First-principles data

bixbyite indium oxide, defect pair of an oxygen self-interstitial and an oxygen self-interstitial, defect charge 0, C1 point symmetry by PBEsol at r2SCAN's lattice => length of the defect's shortest O-O bond 1.476 angstrom, bond length O-O (the 2nd shortest at the defect) 1.480 Å
baddeleyite-type hafnium oxide, cadmium dopant on a hafnium site, net spin moment: 1 μB for charge +1, 0 μB for charge 0 by HSE06 + one-dimensional multiphonon theory (remark: the same atoms are lower as another defect; the host also self-traps holes; from an extrapolated curve; near or past the s-wave limit, so it only shows fast capture; such values missed their lab check badly, and real capture can be far faster) => direct multiphonon hole capture cross-section at 300 K, charge state 0 1.1e-14 cm², direct multiphonon hole capture cross-section at 150 K, charge state 0 1.3e-14 cm², direct multiphonon hole capture cross-section at 450 K, charge state 0 1.1e-14 cm², hole capture coefficient C_p at 300 K by direct multiphonon capture, initial charge state 0 7.5e-08 cm³/s, apparent activation energy E_σ for hole capture at charge 0, from the cross-section near 300 K 0.00 eV
single Y adatom on a free-standing pristine 1T-PtSe2 monolayer by RPBE on r2SCAN+rVV10 geometries (remark: not checked against measurements; may not be converged; a trap on the path costs more to leave) => barrier to cross the sheet from its landing position 0.37 eV
Ru(EtCp)2 adsorbed on β-Si3N4(0001) with 6.0 OH and 6.0 NH per nm², coverage 0.67 per nm², intact by r2SCAN+rVV10 (remark: the surface is metastable, as it has a lower form) => adsorption-induced deformation energy of the surface 0.17 eV, adsorbate deformation energy 0.06 eV, interaction energy of adsorbate and substrate frozen in their adsorbed geometries -1.07 eV, nonlocal dispersion contribution to the adsorption energy -0.58 eV
parkerite-type Ni3Bi2Se2, r2SCAN-relaxed structure, c < b < a by PBEsol + Boltzmann transport with a constant mean free path (remark: the same calculation in r2SCAN missed its lab check) => directional mean of the ordinary Hall coefficient for ω_cτ ≪ 1 at 295 K (R_H < 0 for electrons) 0.286 ×10⁻¹⁰ m³/C
CH2F⁻ formation by electron impact on gas-phase CH2FCH2F (ion-pair channel, with CH2F⁺ as co-product), parent molecule: 1,2-difluoroethane by r2SCAN-D4//ωB97X-D3(BJ) (remark: not checked against measurements) => thermochemical threshold at 0 K 12.84 eV
a free-standing (001) film of 4 cation layers cut from anatase (I41/amd) TiO2, bare by r2SCAN+rVV10 (remark: not checked against measurements) => in-plane polar displacement of cations relative to anions at the film centre (magnitude) 0.022 angstrom, magnitude of the out-of-plane cation off-centering relative to the anions at the slab center 0.000 angstrom
H adsorbed on clean Ni(100), coverage 4.2 nm⁻², lateral cell area of 0.96 nm² by r2SCAN+rVV10 (remark: a rebuilt layer, which a real surface needn't reach) => mean net atomic charge (Bader) of added H with 3 Ni neighbors -0.30 e, mean H-Ni bond length for added H bonded to 3 Ni 1.706 angstrom
polar Pca2₁ phase of ZrO2 with 3.12 cat.% Sn, zero stress, one Zr31SnO64 SQS supercell, best unconstrained minimum-energy path found for switching 32 f.u. by r²SCAN (remark: not checked against measurements) => polarisation switching barrier 36.9 meV per formula unit
O-deficient, Ba-doped monoclinic Hf0.5Zr0.5O2 (P21/c), 3.12% of cation sites holding Ba and 1.56% of O sites empty for charge neutrality, +1% biaxial strain relative to the polar phase's (001) plane, lowest-energy orientation for this phase, one Zr16Hf15BaO63 SQS cell by r2SCAN+rVV10 => V per cation 35.07 Å³, half the trace of the in-plane stress tensor (tensile positive) 3.3 GPa
monoclinic zirconia (space group P2_1/c, monoclinic), barium dopant on a zirconium site, energetically preferred configuration in each charge state by DD-r2SCAN (remark: not checked against measurements) => lowest principal value of the force dipole tensor at defect charge q = -2, Fermi level at the top of the valence band (positive when it dilates the crystal) 13.5 eV, P_2 (principal elastic dipole components ordered P_1 ≤ P_2 ≤ P_3, positive = expansive), q = -2, E_F = E_VBM 26.6 eV, highest principal component of the elastic dipole tensor, P_max (charge state -2, Fermi level at the valence band maximum, positive for expansion of the host) 36.3 eV
initially clean, siloxane-capped alpha-quartz SiO2(0001) after adsorption of 0.7 × 10¹⁴ HF molecules/cm², lateral cell area of 1.44 nm² by r2SCAN+rVV10 (remark: a rebuilt layer, which a real surface needn't reach) => mean net atomic charge (Bader) of added H with 1 O neighbors 0.64 e, mean H-O bond length for added H bonded to 1 O 0.972 angstrom
sapphire (alumina), gallium dopant on an aluminum site, charge 0, atom: Al with 6 O at 1.85 to 1.97 Å, 3.5 Å from the defect by r2SCAN ΔSCF (remark: such values missed their lab check, which had only other elements) => ΔE_B(Al 2p) relative to the perfect crystal -0.04 eV, Al 2p initial-state CLS vs. defect-free bulk -0.03 eV, final-state contribution to the Al 2p core-level shift relative to the perfect crystal -0.01 eV
gaseous WOF⁺, triplet, cation of: fluorooxotungsten by ωB97X-D3(BJ) => W Hirshfeld charge 1.25 e, O Hirshfeld charge -0.15 e, F Hirshfeld charge -0.11 e, unpaired spin population on tungsten from Hirshfeld analysis 1.97, unpaired spin population on oxygen from Hirshfeld analysis -0.04, unpaired spin population on fluorine from Hirshfeld analysis 0.07
bare Cu(111), Ge atom (bonded to 3 Cu of the surface) of reacted GeI4 (split into GeI (on Cu) and 3 × I (on Cu)), coverage 1.14 per nm² by RPBE ΔSCF on r2SCAN+rVV10 geometries (remark: its lab check passed, but had no case like this; a 3p hole stands in for the 3d one; other products may be lower) => binding energy E_b of the germanium 3d5/2 level with respect to the Fermi energy after calibration to one experimental line 28.92 eV
amorphous In-Ga-Zn oxide (In:Ga:Zn = 3:2:1), In atom (bonded to 5 O at 2.00 to 2.20 Å), defect-free, quenched sample 1 by r2SCAN with semicore states (remark: such values missed their lab check, which had only other elements; a learned potential made the glass) => C_Q(¹¹⁵In) -153 MHz
wurtzite AlN with Zn on 16.7% of the cation sites and Ti on 16.7% of the cation sites, (0001) film at 0% biaxial strain, one quasi-random Al32Zn8Ti8N48 cell by PBEsol (remark: the same calculation in r2SCAN+rVV10 missed its lab check) => kt² 8.3 %
Cl replacing O in the TiN(001)/m-ZrO2(010)/TiN(001) MIM stack, 2.3 angstrom from the electrode's outer atomic plane at interface no. 1, bonding partners 1 Ti and 2 Zr, 9.2×10¹³ per square centimetre by r²SCAN (remark: one site in one model; includes another atom's leaving its site; only its sign was checked against measurements) => change in electron barrier height, ΔΦ_B,n (positive = higher EWF) 0.01 eV
tungsten disilicide (WSi2) (space group I4/mmm, tetragonal), B trapped at a vacancy of W, 4 Si and 3 W around the boron atom by r2SCAN+rVV10 on rescaled r2SCAN geometries (remark: not checked against measurements) => E_b of interstitial B to the vacancy (no ZPE, E_b > 0 for attraction) 0.81 eV, zero-point-corrected vacancy binding energy E_bind of interstitial B (ZPE from r2SCAN, positive when binding is favorable) 0.80 eV
aqueous species TeO(HO2)(OH)4⁻, octahedral, singlet, ligand bound by 1 O, protonated at O; ligand, in any protonation state: peroxide by ωB97M-V/SMD//B3LYP-D4 with 12 explicit outer waters => Σq_IAO(outer H2O) -0.17 e
beta-Ga2O3 (space group C2/m), Re on Ga's site, on the 4i site with 6 O neighbours at a mean 2.00 Å by r2SCAN with HSE06 band edges (remark: spin-orbit coupling matters here, and is left out; less sure for a partly filled d or f shell; an unsure finite-size correction; the host's gap may be too narrow) => trap level E_t − E_v (2+/3+) 1.16 eV, trap depth E_c − E_t (2+/3+) 3.04 eV
gaseous Co(EtCp)H⁻, triplet, anion of: (ethylcyclopentadienyl)hydridocobalt by ωB97X-D3(BJ) => E_ZPE 3.894 eV
O-covered Mo(110) (0.50 ML, threefold sites, 2×1), O atom (bonded to C, and to Mo of the surface) of intact adsorbed RuCpEt(CO)2, adsorbed at a surface density of 0.89 × 10¹⁴ per cm² by RPBE ΔSCF on r2SCAN+rVV10 geometries (remark: its lab check passed, but had no case like this) => binding energy E_b of the oxygen 1s level with respect to the Fermi energy after calibration to one experimental line 531.42 eV
HF adsorbed on Ru(0001), with a quarter layer of O in hcp hollows (2×2), coverage 0.99 per nm², intact by r2SCAN+rVV10 => adsorption-induced deformation energy of the surface 0.07 eV, adsorbate deformation energy 0.03 eV, interaction energy of adsorbate and substrate frozen in their adsorbed geometries -0.65 eV, nonlocal dispersion contribution to the adsorption energy -0.12 eV, ΔE_ZPE on adsorption 0.07 eV, highest adsorbate harmonic frequency 3455 1/cm
amorphous InGaZnO_x (In/Ga/Zn molar ratio 3/1/1), Zn atom (neighbours O at 1.87, 1.94, 1.96 and 2.37 Å; nearest metal Zn at 2.79 Å; 2.82 Å from the defect) at interstitial H (charge +1; as a hydroxyl; nearest metals Zn at 2.4 Å, Zn at 2.4 Å, In at 2.6 Å, Zn at 2.8 Å and Zn at 2.9 Å) by r2SCAN ΔSCF (remark: not checked against measurements; a learned potential made the glass; without the cell's charged background, about 0.2 eV higher per unit of positive charge) => E_B(Zn 2p) − ⟨E_B(Zn 2p, defect-free film)⟩ 0.37 eV
c-silicon, tantalum interstitial defect, charge +2, spin 3/2, about Td symmetry, nucleus: Si with 4 Si at 2.34 to 2.36 Å, 4.83 Å from the atom with the most spin, mean of 4 alike by DD-PBE0 on HSE06 geometries (remark: sensitive to the k-mesh) => integrated spin magnetization in the atom's Voronoi volume 0.030 electrons
ordered Hf0.5Zr0.5O2 (space group Pc, monoclinic), gallium dopant on a hafnium site, net spin moment: 0 μB for charge -1, 1 μB for charge -2 by DD-r2SCAN (remark: one charge is never the lowest (negative U); such values missed their lab check) => ΔE_rel at q = -1, initial geometry q = -2 1.51 eV, mean number of phonons emitted (Huang–Rhys factor) on relaxing in charge state -1 from the charge -2 geometry 38, effective phonon energy ħΩ in charge state -1, along the -1/-2 configuration coordinate 35 meV, effective phonon energy ħΩ in charge state -2, along the -1/-2 configuration coordinate 29 meV
cristobalite-like germanium diselenide (space group I-42d, tetragonal), tungsten dopant on a germanium site, chemical potentials referenced to the elemental phases by r2SCAN+rVV10 with HSE06 band edges (remark: not checked against measurements) => defect formation enthalpy with the Fermi energy at midgap 1.30 eV, equilibrium charge state for a mid-gap Fermi level 0.00 e
an isolated pair of neutral Li and Hg atoms, lowest electronic state found, the interaction energy over the bare nuclei's repulsion by scalar-relativistic r2SCAN (remark: not checked against measurements) => screening function at r = 0.9 Å 0.0154, screening function at r = 1 Å 0.0113, screening function at r = 1.1 Å 0.00829, screening function at r = 1.2 Å 0.00616, screening function at r = 1.3 Å 0.00461, screening function at r = 1.4 Å 0.00347
O-deficient, Gd-doped monoclinic HfO2 (P21/c), 6.25% of cation sites holding Gd and 1.56% of O sites empty for charge neutrality, +2% biaxial strain relative to the polar phase's (001) plane, lowest-energy orientation for this phase, one Hf30Gd2O63 SQS cell by r2SCAN+rVV10 => effective number of nearest neighbors of Gd 6.8, d_mean(Gd), bond length 2.290 angstrom, effective number of nearest neighbors of Hf 6.6, d_mean(Hf), bond length 2.122 angstrom, effective number of nearest neighbors of O 3.4, d_mean(O), bond length 2.129 angstrom
the reaction SiH2Cl2* → SiH2Cl* + Cl* on Sc/Si-terminated ScSi(010) (axes c < a < b) by harmonic transition-state theory on rev-vdW-DF2 (remark: this method missed its lab check on barriers; it probably has a faster way to split; no saddle was found on the path) => log10 of the forward rate constant in s⁻¹ at 200 °C 13.0, log10 of the forward rate constant in s⁻¹ at 300 °C 13.1, log10 of the forward rate constant in s⁻¹ at 400 °C 13.1, base-10 logarithm of the reactive sticking coefficient at 300 °C 0.0
H adsorbed on a freestanding WSe2 monolayer, adsorbate surface density 0.66 × 10¹⁸ m⁻² by r2SCAN+rVV10 => min. d(H–W), adsorbate H to surface W 1.85 angstrom